optB88-vdW predicts that Zr3Pd2Cu (space group Cmmm) has a DOS near EF (about ±0.2 eV) of 1.085 states/eV per atom.
PBEsol predicts that Y2Co4In3 (space group P-3m1) has a DOS near EF (about ±0.2 eV) of 0.426 states/eV per atom, a spin polarization around the Fermi energy of 43.84 % and a highest spin magnetic moment among all atomic sites of 1.065 μB.
r²SCAN predicts that WAl8 (space group I4/mmm) (+2% isotropic strain within the (001) plane) has a DOS near EF (about ±0.2 eV) of 0.447 states/eV per atom, a strain energy Es of 6.460 meV per atom and a mean biaxial stress (tension positive) of 2.916 GPa.
LDA gives Ca2HfBiO6 (space group R3) a DOS near EF (about ±0.2 eV) of 0.377 states/eV per atom.
r²SCAN gives Sc5BiSe4 (space group Immm) (-1% isotropic strain within the (001) plane) a DOS near EF (about ±0.2 eV) of 0.560 states/eV per atom, a strain energy Es of 1.972 meV per atom and a mean biaxial stress (tension positive) of -1.520 GPa.
WC predicts that CdIn2GeBi4 (space group I-42m) has a DOS near EF (about ±0.2 eV) of 0.132 states/eV per atom.
PBEsol predicts that TiWMoCo (space group Imm2) (uniaxial [010] strain of +1%) has a DOS near EF (about ±0.2 eV) of 1.005 states/eV per atom, a Fermi velocity averaged over the Fermi surface of 3.208 10⁵ m/s, a spin polarization around the Fermi energy of 7.26 %, a highest spin magnetic moment among all atomic sites of 0.948 μB, a strain energy Es of 0.737 meV per atom and an axial stress under uniaxial loading (tensile positive) of 2.097 GPa.
LAK gives Zn3BeN2O (space group P4/mmm) a DOS near EF (about ±0.2 eV) of 0.039 states/eV per atom.
MS2 predicts that Mn7Ge (space group Fm-3m) has a DOS near EF (about ±0.2 eV) of 0.997 states/eV per atom, a spin polarization around the Fermi energy of -53.20 % and a highest spin magnetic moment among all atomic sites of 3.708 μB.
PBEsol gives HfTi2Al2N5 (space group R-3m) a DOS near EF (about ±0.2 eV) of 0.252 states/eV per atom.
LDA predicts that NbMo3CN3 (space group P3m1) (+0.8% isotropic strain within the (0001) plane) has a DOS near EF (about ±0.2 eV) of 0.353 states/eV per atom.
r²SCAN gives TiCu2 (space group Cmmm) a DOS near EF (about ±0.2 eV) of 0.834 states/eV per atom.
r²SCAN gives Nb4CrMoB4 (space group P4/m) (using the Nb4CrFeB4 cell parameters) a DOS near EF (about ±0.2 eV) of 0.308 states/eV per atom.
r2SCAN+D3(BJ) predicts that CaAuAs (space group P-6m2) (uniaxial [1-100] strain of -1.2%) has a DOS near EF (about ±0.2 eV) of 0.235 states/eV per atom and a Fermi velocity averaged over the Fermi surface of 4.435 10⁵ m/s.
optB86b-vdW predicts that UPdSn (space group P6_3/mmc) has a DOS near EF (about ±0.2 eV) of 1.473 states/eV per atom, a spin polarization around the Fermi energy of 53.67 % and a highest spin magnetic moment among all atomic sites of 2.558 μB. When UPdSn (GaGeLi type, P63mc) is measured, the ordered moment is 2 μB (for U, approximate value).
LDA gives Pd6CoAl2 (space group Fmmm) (remark: not the ground state) a DOS near EF (about ±0.2 eV) of 0.987 states/eV per atom, a spin polarization around the Fermi energy of -62.67 % and a highest spin magnetic moment among all atomic sites of 1.670 μB.
LAK gives Ir9Pt (space group P-6m2) a DOS near EF (about ±0.2 eV) of 1.184 states/eV per atom.
vdW-DF-C09 predicts that NiCoSi (space group P4/nmm) (on the lattice of RuCoSi) has a DOS near EF (about ±0.2 eV) of 1.117 states/eV per atom, a spin polarization around the Fermi energy of -6.21 % and a highest spin magnetic moment among all atomic sites of 0.066 μB.
r²SCAN gives Y2AsSb (space group P3m1) (at 3 GPa) a DOS near EF (about ±0.2 eV) of 0.142 states/eV per atom.
HSE06 gives CoPtNi2Ag4 (space group I4mm) a DOS near EF (about ±0.2 eV) of 0.315 states/eV per atom, a spin polarization around the Fermi energy of -20.91 % and a highest spin magnetic moment among all atomic sites of 2.510 μB.
PBEsol gives Sr2RuCuZn6 (space group C2/m) (+3% biaxial strain in the (001) plane, other dimensions held) a DOS near EF (about ±0.2 eV) of 0.471 states/eV per atom, a strain energy Es of 14.52 meV per atom and a mean biaxial stress (tension positive) of 3.572 GPa.
rVV10 gives FePt2Co (space group Pmmm) a DOS near EF (about ±0.2 eV) of 1.013 states/eV per atom, a Fermi velocity averaged over the Fermi surface of 3.069 10⁵ m/s, a spin polarization around the Fermi energy of -59.95 %, a GH of 88.49 GPa, a Hill Young's modulus EH of 231.4 GPa and a highest spin magnetic moment among all atomic sites of 3.023 μB.
rSCAN gives MoPt3 (space group Pm-3m) a DOS near EF (about ±0.2 eV) of 0.708 states/eV per atom, a Fermi velocity averaged over the Fermi surface of 3.744 10⁵ m/s, a spin polarization around the Fermi energy of 68.30 % and a highest spin magnetic moment among all atomic sites of 1.650 μB.
PBEsol+SOC predicts that Cr2InC (space group P63/mmc) has a DOS near EF (about ±0.2 eV) of 1.042 states/eV per atom, a highest spin magnetic moment among all atomic sites of 0.637 μB and a max. abs. orbital moment on a single atom of 0.002 μB.
r2SCAN+rVV10 gives SnMoSSe3 (space group Pm) a DOS near EF (about ±0.2 eV) of 0.325 states/eV per atom, a GH of 23.16 GPa, a Hill Young's modulus EH of 57.40 GPa and a Hill-averaged Poisson ratio of 0.239.
PBEsol gives Y5NiSe4 (space group I4/m) (+1.6% isotropic strain within the (001) plane) a DOS near EF (about ±0.2 eV) of 0.696 states/eV per atom, a strain energy Es of 6.727 meV per atom and a mean biaxial stress (tension positive) of 2.783 GPa.
PBEsol+SOC predicts that NbCuAl (space group Imma) has a DOS near EF (about ±0.2 eV) of 0.527 states/eV per atom.
LDA predicts that C40 NbSi2 (space group P6_222) (+3% isotropic strain within the (10-10) plane) has a DOS near EF (about ±0.2 eV) of 0.417 states/eV per atom.
r²SCAN gives Cu7Al (space group I4/mmm) a DOS near EF (about ±0.2 eV) of 0.274 states/eV per atom.
HSE06 gives La5As4Bi (space group R-3m) a DOS near EF (about ±0.2 eV) of 0.102 states/eV per atom.
r²SCAN predicts that Al2TaC2 (space group C2/c) has a DOS near EF (about ±0.2 eV) of 0.231 states/eV per atom, a GH of 81.41 GPa, a Hill Young's modulus EH of 212.4 GPa, a Hill-averaged Poisson ratio of 0.304, a polycrystalline longitudinal elastic wave velocity vl of 6.285 km s⁻¹ and an isotropic aggregate VS of 3.333 km s⁻¹.
r²SCAN predicts that Ni3Au2AgBi2 (space group Amm2) has a DOS near EF (about ±0.2 eV) of 0.539 states/eV per atom.